1. Sn_Ga-H complex near the a-Al2O3/a-InGa3Zn2O8 interface, 0.7 Å into the amorphous InGa3Zn2O8 from interface 1: HSE06 (remark: one site in one model; shallow levels aren't counted) preferred charge state for a Fermi level at the valence band top of amorphous InGa3Zn2O8 2 e, stable charge state with the Fermi level at the conduction band minimum of a-InGa3Zn2O8 0.00 e